Calculated properties

An N atom (in C4H13N2Si; bonded to 2 C and Si, and to Zr of the surface) of the adsorbed product of the step O-H* + SiH(NMe2)3 → O-SiH(NMe2)2* + HNMe2 on hydroxylated monoclinic ZrO<sub>2</sub>(-111) surface (4.5 bridging OH/nm²) (areal coverage of 0.75 per square nanometer) was studied in r²SCAN on r²SCAN+rVV10 geometries (remark: the product may have lower forms), where its Bader atomic charge q(N) in the electronic ground state equals -1.49 e, its Bader charge of N with the core hole (hole charge included) equals -1.32 e and its Bader electrons gained by the adsorbate upon core-hole creation (overestimates the charge transfer) equals 0.17. An N atom (bonded to C and W, and to Ru of the surface) of intact adsorbed W(NtBu)2(NMe2)2 on pristine Ru(0001) (areal coverage of 0.63 per square nanometer) was studied in r²SCAN on r²SCAN+rVV10 geometries (remark: partly dissociated, with a bond stretched by over 18%; at best metastable, as a reacted form is lower), where its Bader atomic charge q(N) in the electronic ground state equals -1.14 e, its Bader charge of N with the core hole (hole charge included) equals -1.14 e and its Bader electrons gained by the adsorbate upon core-hole creation (overestimates the charge transfer) equals 0.86. A surface N atom (bonded to 3 Ga, and to Si of the adsorbate; 0.1 Å above the adsorbate-free surface's top heavy atom) beside reacted SiH(NMe2)3 (split into C4H13N2Si (on Ga and N) and C2H6N (on Ga)) on clean GaN(10-10) (areal coverage of 1.01 per square nanometer) was studied in r²SCAN on r²SCAN+rVV10 geometries (remark: other products may be lower), where its Bader atomic charge q(N) in the electronic ground state equals -1.88 e and its Bader charge of N with the core hole (hole charge included) equals -1.50 e. An N atom (in C10H30N5Ta; bonded to 2 C and Ta, and to Hf of the surface; N-C 1.48 Å, N-Ta 2.70 Å, N-surface Hf 2.25 Å) of reacted Ta(NMe2)5 (split into C8H24N4Ta (on Hf and O) and C2H6N (on Hf)) on bare, unpassivated (001) surface of the monoclinic polymorph of HfO<sub>2</sub> (areal coverage of 0.95 per square nanometer) was studied in r²SCAN on r²SCAN+rVV10 geometries (remark: the surface is metastable, as it has a lower form; includes a rearrangement of the slab; other products may be lower), where its Bader atomic charge q(N) in the electronic ground state equals -1.25 e, its Bader charge of N with the core hole (hole charge included) equals -1.18 e and its Bader electrons gained by the adsorbate upon core-hole creation (overestimates the charge transfer) equals 0.23. An N atom (bonded to 2 C and Si, and to Al of the surface) of intact adsorbed SiMe2(NMe2)2 on pristine Al(111) (areal coverage of 0.91 per square nanometer) was studied in r²SCAN on r²SCAN+rVV10 geometries, where its Bader atomic charge q(N) in the electronic ground state equals -1.57 e. An N atom (bonded to 2 C and Zr, and to Si of the surface; one of 3 alike) of intact adsorbed Zr(NEtMe)4 on bare β-Si<sub>3</sub>N<sub>4</sub> (0001) surface (areal coverage of 0.67 per square nanometer) was studied in r²SCAN on r²SCAN+rVV10 geometries (remark: the surface is metastable, as it has a lower form; partly dissociated, with a bond stretched by over 18%), where its Bader atomic charge q(N) in the electronic ground state equals -1.49 e, its Bader charge of N with the core hole (hole charge included) equals -1.31 e, its Bader electrons gained by the adsorbate upon core-hole creation (overestimates the charge transfer) equals 0.22 and its range of initial-state N 1s core-level shifts among like atoms (max − min) equals 0.09 eV. An N atom (bonded to 2 C and Si, and to Cu of the surface) of intact adsorbed SiH2(NMe2)2 on pristine Cu(111) (areal coverage of 1.14 per square nanometer) was studied in r²SCAN on r²SCAN+rVV10 geometries, where its Bader atomic charge q(N) in the electronic ground state equals -1.45 e, its Bader charge of N with the core hole (hole charge included) equals -1.31 e and its Bader electrons gained by the adsorbate upon core-hole creation (overestimates the charge transfer) equals 0.59. Within r²SCAN on r²SCAN+rVV10 geometries, an N atom (bonded to H, C and Si, and to Ta of the surface; one of 2 alike) of intact adsorbed SiH2(NHtBu)2 on bare, distorted (100) surface of cubic TaN (areal coverage of 0.65 per square nanometer) (remark: the thin slab distorts; the surface is metastable, as it has a lower form) is found to have a Bader atomic charge q(N) in the electronic ground state of -1.53 e. An N atom (in C8H24N4Ta; bonded to 2 C and Ta; one of 4 alike) of the adsorbed product of the step O-H* + Ta(NMe2)5 → O-Ta(NMe2)4* + HNMe2 on hydroxylated wurtzite ZnO(10-10), with 3.0 terminal OH, 3.0 bridging OH and 3.0 H2O per nm² (coverage 0.75 per nm²) was studied in r²SCAN on r²SCAN+rVV10 geometries (remark: the product may have lower forms), where its Bader atomic charge q(N) in the electronic ground state equals -1.26 e, its Bader charge of N with the core hole (hole charge included) equals -1.20 e, its Bader electrons gained by the adsorbate upon core-hole creation (overestimates the charge transfer) equals 0.15 and its range of initial-state N 1s core-level shifts among like atoms (max − min) equals 0.32 eV. Within r2SCAN, the (N<sub>O</sub>–H<sub>i</sub>) defect complex in HfSiO<sub>4</sub> in I4<sub>1</sub>/amd, tetragonal (charge +2, atom: N with 1 H at 1.03 Å, 1 O at 1.51 Å, 1 Si at 1.83 Å and 1 Hf at 2.20 Å, part of the defect) is found to have a ground-state q<sub>Bader</sub>(N) of -1.04 e. Within r2SCAN, the (S<sub>N</sub>–Sc<sub>Al</sub>) defect complex in wurtzite AlN in P6<sub>3</sub>mc, hexagonal (charge state +1) is found to have a mean Bader charge on 3 N atoms at 2.4 Å from the defect centre of -2.23 e, a mean Bader charge on 3 Al atoms at 2.8 Å from the defect centre of 2.38 e, a net Bader charge of one nitrogen atom located 3.6 Å from the centre of the defect of -2.37 e, a mean Bader charge on 3 Al atoms at 3.7 Å from the defect centre of 2.39 e, a mean Bader charge on 3 N atoms at 4.2 Å from the defect centre of -2.39 e and a net Bader charge of one aluminum atom located 4.3 Å from the centre of the defect of 2.40 e. Within r2SCAN, interstitial nitrogen atom at an I₂-type stacking fault on (0001) in Re in P6<sub>3</sub>/mmc, hexagonal is found to have a Bader charge of N at the lowest-energy site in the fault of -1.47 e, a nearest-neighbor distance of N at the most stable fault site of 2.063 Å, a Bader charge on N in the bulk-like region far from the fault of -1.47 e, a nearest-neighbor distance of N far from the fault of 2.042 Å and a relaxation volume far from the fault of 6.0 Å³. Within r2SCAN, the (P<sub>Si</sub>–P<sub>Si</sub>) defect complex in Si<sub>2</sub>N<sub>2</sub>O in Cmc2<sub>1</sub>, orthorhombic (charge -2, atom: N with 1 P at 1.53 Å and 1 Si at 1.65 Å, 1.5 Å from the defect) is found to have a ground-state q<sub>Bader</sub>(N) of -2.13 e and a Δq<sub>Bader</sub>(N) relative to the pristine bulk of 0.18 e.